Computed values

According to HSE06 hybrid DFT, Cr2 Fe1 O24 P6 Ti3 [P1] has a magnitude of the largest Fe magnetic moment within atomic spheres of 3.46 μB and a magnitude of the largest Cr magnetic moment within atomic spheres of 3.27 μB.
At the HSE06 hybrid DFT level, Cu1 F12 Ni3 Rb2 [R-3m] shows a magnitude of the largest Ni magnetic moment within atomic spheres of 1.50 μB and a magnitude of the largest Cu magnetic moment within atomic spheres of 1.26 μB.
At the HSE06 hybrid DFT level, Cr1 Li4 O12 Sb1 W2 [P1] shows a magnitude of the largest Cr magnetic moment within atomic spheres of 2.41 μB.
According to HSE06 hybrid DFT, CdMnV2O7 [C2] has a magnitude of the largest Mn magnetic moment within atomic spheres of 4.21 μB.